Computed values

MACE-MPA-0 (machine-learned potential) predicts that orthorhombic Ta₂PbO₆ (Pmma, No. 51) has a softest optical mode frequency at q = 0 (negative if unstable) of -47.47 cm^-1.
r2SCAN meta-GGA gives HfCr4Ga3 (P4/mmm) a softest optical mode frequency at q = 0 (negative if unstable) of 83.96 cm^-1.
SevenNet-0 (machine-learned potential) gives orthorhombic Fe₃Mo (Pmmn, No. 59) a softest optical mode frequency at q = 0 (negative if unstable) of 78.13 cm^-1.
PET-OMat-S (machine-learned potential) gives tetragonal FeLuSi (P4/nmm, No. 129) a softest optical mode frequency at q = 0 (negative if unstable) of 94.94 cm^-1.
rigid-ion Morse (force field) predicts that trigonal ZnCa₂O₃ (P-3m1, No. 164) has a softest optical mode frequency at q = 0 (negative if unstable) of 80.21 cm^-1.
PET-OMAD-S+D3(BJ) (machine-learned potential) gives willemite-type Zn₂GeO₄ a softest optical mode frequency at q = 0 (negative if unstable) of 60.53 cm^-1.
r2SCAN+D3(BJ) predicts that triclinic C₁₂H₁₀N₂Te₂ (P1, No. 1) (at p = 1.5 GPa) has a softest optical mode frequency at q = 0 (negative if unstable) of 48.18 cm^-1.
MACE-MPA-0 (machine-learned potential) predicts that tetragonal Al₄Fe₃Mn (P4/mmm, No. 123) has a softest optical mode frequency at q = 0 (negative if unstable) of 126.3 cm^-1.
r2SCAN+rVV10 gives triclinic MnC₁₈N₅H₁₆O₄ (P-1, No. 2) (+4.5% axial strain along [001] at fixed cross-section) a softest optical mode frequency at q = 0 (negative if unstable) of 39.04 cm^-1.
DFT (PBEsol) predicts that monoclinic UCsO₃Br (P2₁/m, No. 11) (ε_[010] = +3%, uniaxial) has a softest optical mode frequency at q = 0 (negative if unstable) of 26.12 cm^-1, an average ε∞ of 3.779 and an orientationally averaged refractive index in the long-wavelength limit of 1.944.
MACE-MPA-0 (machine-learned potential) gives hexagonal LiB (P6₃/mmc, No. 194) (lattice fixed to that of RhB) a softest optical mode frequency at q = 0 (negative if unstable) of -689.1 cm^-1.
PET-MAD-S 1.6 (machine-learned potential) predicts that Pb2HgSe2Te (Cm) has a softest optical mode frequency at q = 0 (negative if unstable) of 28.94 cm^-1.
HSE06 hybrid DFT predicts that HfZrAsP (P-6m2) has a softest optical mode frequency at q = 0 (negative if unstable) of 89.67 cm^-1.
rVV10 predicts that C4Te6 (P21/c) has a softest optical mode frequency at q = 0 (negative if unstable) of 27.32 cm^-1.
DFT (PBEsol) predicts that wurtzite ZnS (P6₃mc, No. 186) ((11-20)-plane biaxial strain: -3%) has a softest optical mode frequency at q = 0 (negative if unstable) of 62.08 cm^-1.
DFT (PBEsol) predicts that tetragonal InCd₂LiSe₄ (I-42m, No. 121) has a softest optical mode frequency at q = 0 (negative if unstable) of 49.01 cm^-1.
MACE-MPA-0 (machine-learned potential) predicts that W4GeC2As (P-6m2) has a softest optical mode frequency at q = 0 (negative if unstable) of 46.54 cm^-1.
DFT (PBEsol) gives rhombohedral TiSrH₄ (R-3m, No. 166) (at p = 4 GPa) a softest optical mode frequency at q = 0 (negative if unstable) of 127.8 cm^-1.
r2SCAN meta-GGA gives orthorhombic SnGaPt₂ (Fdd2, No. 43) a softest optical mode frequency at q = 0 (negative if unstable) of 48.25 cm^-1.
SevenNet-0 (machine-learned potential) predicts that TiNi2Au (P4/mmm) has a softest optical mode frequency at q = 0 (negative if unstable) of 74.60 cm^-1.
DFT (PBEsol) predicts that orthorhombic CuMoHf₆ (Pmmm, No. 47) has a softest optical mode frequency at q = 0 (negative if unstable) of 68.07 cm^-1.
r2SCAN+D4 predicts that triclinic C₁₆H₁₅ (P-1, No. 2) (remark: doubtful: the cell isn't fully relaxed) has a softest optical mode frequency at q = 0 (negative if unstable) of 47.96 cm^-1, an average ε∞ of 3.535 and an orientationally averaged refractive index in the long-wavelength limit of 1.880.
DFT (PBEsol) gives orthorhombic NiCaSi₃ (Cmmm, No. 65) a softest optical mode frequency at q = 0 (negative if unstable) of 99.01 cm^-1.
SevenNet-l3i5+D3(BJ) (machine-learned potential) gives rhombohedral UO₂H₂ (R-3m, No. 166) a softest optical mode frequency at q = 0 (negative if unstable) of 129.7 cm^-1.